- largely disordered Be3Pt on amorphous ZrO2: r2SCAN (remark: a learned potential made the glass; this method failed its lab check) effective work function 3.839 eV
- crystalline Ta3TiN4/amorphous HfSiO4 stack, interfacial oxygen 4.5 nm⁻²: r2SCAN (remark: a learned potential made the glass; this method failed its lab check) effective work function 5.368 eV
- crystalline MoYC2/amorphous ZrO2 stack: r2SCAN (remark: a learned potential made the glass; this method failed its lab check) effective work function 3.668 eV
- crystalline AuNi/amorphous ZrO2 stack, interfacial oxygen 2 nm⁻²: r2SCAN (remark: a learned potential made the glass; this method failed its lab check) effective work function 5.230 eV
- crystalline TiW/amorphous HfO2 stack, interfacial oxygen 2 nm⁻²: r2SCAN (remark: a learned potential made the glass; this method failed its lab check) effective work function 3.820 eV
- largely disordered AuLu/amorphous Al2O3 stack, interfacial oxygen 2 nm⁻²: r2SCAN (remark: a learned potential made the glass; this method failed its lab check) effective work function 3.216 eV
- Ag3Cr on amorphous SiO2: r2SCAN (remark: a learned potential made the glass) effective work function 4.033 eV, work function of the parted electrode 4.056 eV, unrelaxed work of separation 0.501 J/m²
- Ru3Hf/amorphous Al2O3 stack: r2SCAN (remark: a learned potential made the glass; this method failed a lab check: effective work function on HfO₂) effective work function 4.368 eV
- largely disordered TlW on amorphous ZrO2 with 2 O/nm² between them: r2SCAN (remark: a learned potential made the glass; this method failed its lab check) effective work function 4.235 eV
- Ni3Ta/amorphous ZrO2 stack: r2SCAN (remark: a learned potential made the glass; this method failed a lab check: effective work function on HfO₂) effective work function 4.257 eV
- crystalline Nb3Cd/amorphous ZrO2 stack, interfacial oxygen 4.5 nm⁻²: r2SCAN (remark: a learned potential made the glass; this method failed its lab check) effective work function 3.928 eV
- BeCo/amorphous HfO2 stack: r2SCAN (remark: a learned potential made the glass; this method failed a lab check: effective work function on HfO₂) effective work function 3.928 eV
- Pd3Os on amorphous SiO2: r2SCAN (remark: a learned potential made the glass) effective work function 4.607 eV, work function of the parted electrode 4.730 eV, unrelaxed work of separation 0.465 J/m²
- largely disordered La/amorphous Al2O3 stack, interfacial oxygen 4.5 nm⁻²: r2SCAN (remark: a learned potential made the glass; this method failed its lab check) effective work function 3.223 eV
- largely disordered Ir3Tl on amorphous ZrO2 with 7 O/nm² between them: r2SCAN (remark: a learned potential made the glass; this method failed its lab check) effective work function 5.236 eV
- crystalline Nb3ScN4 on amorphous HfO2 with 7 O/nm² between them: r2SCAN (remark: a learned potential made the glass; this method failed its lab check) effective work function 5.214 eV